Simulation summary

MgGe(PO₄)₂ (#12) by DFT-r2SCAN → bulk modulus K 101 GPa
CuNi2Co3S8 (R3m) by DFT-r2SCAN → bulk modulus K 111 GPa